Calculated properties

At the DFT-r2SCAN level, an In atom (bonded to 4 O and 1 H; to 5 O without the defect; 1.83 Å from the defect) at an O vacancy holding one H (charge +1; as H on metal; the missing O was bonded to 2 In and 2 Zn; nearest metals Zn at 1.7 Å, In at 2.3 Å, Zn at 2.4 Å, In at 2.8 Å and Zn at 4.3 Å) in a-InGaZnO₄ at a low density of 5.24 g/cm³ (remark: not checked against measurements; a learned potential made the glass; includes a lasting rearrangement of the glass; without the cell's charged background, about 0.2 eV higher per unit of positive charge; with the core hole its sign may differ) shows a ΔEB(In 1s, initial state) with respect to the pristine-film In average of 0.68 eV and an initial-state In 1s core-level binding energy shift relative to the same atom in the defect-free structure of -0.43 eV.